At the rVV10 level, HfZrV2S8 (space group C2/m) shows an average DOS within approximately ±0.4 eV of the Fermi level of 0.516 states/eV per atom, a spin polarization P close to the Fermi level of 79.01 %, a G_VRH of 26.47 GPa, an aggregate Young's modulus Y (VRH) of 65.60 GPa, a maximum site-projected spin moment of 1.044 μ_B and an isotropic Poisson ratio (VRH) of 0.239. According to r2SCAN, the V_Sc^× defect in ScRhCu2 (space group P4/mmm) (32-atom cell, from the pure elements) has a ΔE_f of 3.27 eV. At the rVV10 level, a sheet of UO2Br (space group Cmcm) (2 layers) shows a maximum site-projected spin moment of 0.863 μ_B. At the vdW-DF2 level, the V_Cu^× defect (next to 9 Cu and 3 Si) in pentacopper silicide (Cu5Si) (space group P-62m) (36-atom cell) shows an average DOS within approximately ±0.4 eV of the Fermi level of 0.328 states/eV per atom. At the r2SCAN-L level, the V_Ta^× defect in Zr3TaC2N2 (space group R-3m) (32-atom cell) shows an average DOS within approximately ±0.4 eV of the Fermi level of 0.254 states/eV per atom. At the HSE06 level, the B_N defect (site 5 of 5) in Hf6Zr2CN7 (space group Pmmm) (1 in 14) shows an average DOS within approximately ±0.4 eV of the Fermi level of 0.207 states/eV per atom. At the SCAN level, ZrMoWO8 (space group Cc) shows an electron effective mass of 2.02 m_e. According to r2SCAN+rVV10, LaAuSb (space group P6_3/mmc) has a calculated energy separation between the highest filled and lowest empty states of 0.000 eV. At the PBEsol level, Ba2Mg6Ge3 (space group P31m) shows an average DOS within approximately ±0.4 eV of the Fermi level of 0.394 states/eV per atom. At the HISS+SOC level, La2ScGe2 (100) (space group P4/mbm) (7.5 Å film) shows a calculated E_g of 0.00 eV. According to HISS, the C_N defect in V3Ga2N (space group P4_132) (12.5% C) has an average DOS within approximately ±0.4 eV of the Fermi level of 0.342 states/eV per atom. According to r2SCAN+rVV10, the V_In^× defect in Mg3Pd4In2 (space group P-3m1) (36-atom cell) has an average DOS within approximately ±0.4 eV of the Fermi level of 0.342 states/eV per atom. According to PBEsol, WTiO4 (110) (space group I4_1md) (11.9 Å film) has a calculated E_g of 0.00 eV. At the PET-OMat-S (machine-learned potential) level, 21R-silicon carbide shows a formation energy from the elements of -0.26 eV/atom. Experimentally, SiC (phase not stated) has a formation enthalpy of -15 kcal/mol (298 K). According to PBEsol, CdHg2SSe2 (space group Cmc2_1) (remark: without LO-TO splitting) has a top zone-centre optical mode of 271 cm^-1. According to r2SCAN+rVV10, the Mg_Ni defect in nickel tantalate (NiTa2O6) (space group P4_2/mnm) (1 in 4) has a net spin magnetisation per cell of 6 μ_B and a maximum site-projected spin moment of 1.687 μ_B. At the MS-B86bl level, a nanosheet of In2SeS (space group P6_3mc) (1 layer) (remark: doubtful: it includes the strain energy of another functional's geometry) shows a formation energy from the elements of -0.50 eV/atom. According to r2SCAN-L, a neutral Rh vacancy (next to 12 Rh) in WRh7 (space group Fm-3m) (32-atom cell, Rh-rich) (remark: doubtful) has a ΔE_f of 1.75 eV. According to MACE-MPA-0 (machine-learned potential), the V_Zn^× defect in La6RhZn2 (space group P-62m) (27-atom cell, from the pure elements) has a ΔE_f of 1.12 eV. According to HISS, the (10-10) facet of potassium hexafluorouranate(IV) (K2UF6) (space group P-62m) (5.7 Å film) has an ionization energy of 6.00 eV. According to HSE06, GeAs2Te4 (space group R-3m) has a calculated largest eigenvalue gap in the neighborhood of the Fermi level of 0.429 eV and a calculated energy separation between the highest filled and lowest empty states of 0.429 eV. According to vdW-DF3-opt1, VCr5 (010) (space group Cmmm) (12.0 Å film) has a calculated E_g of 0.00 eV. At the DD-r2SCANH level, the Sc_In^× defect (site 4 of 4) in ScIn4AlN6 (space group C2) (36-atom cell) shows a calculated largest eigenvalue gap in the neighborhood of the Fermi level of 2.518 eV and a calculated energy separation between the highest filled and lowest empty states of 2.518 eV. According to HSE06, YSc5P6 (space group C2/m) has a calculated E_g of 0.00 eV.